DFT results

amorphous InGaZnO4 of low density (5.53 g/cm³), Ga atom (bonded to 4 O; 2.34 Å from the defect) at interstitial H (charge +1; as a hydroxyl; nearest metals Ga at 2.3 Å, Ga at 2.3 Å, Zn at 2.5 Å, In at 2.9 Å and In at 3.0 Å) by r²SCAN (remark: not checked against measurements; a learned potential made the glass; includes a lasting rearrangement of the glass; without the cell's charged background, about 0.2 eV higher per unit of positive charge; with the core hole its sign may differ) => initial-state gallium 1s core-electron binding energy minus its mean value in the film without defects -0.12 eV, Ga 1s binding energy shift in the initial-state approximation, relative to the same atom without the defect 0.21 eV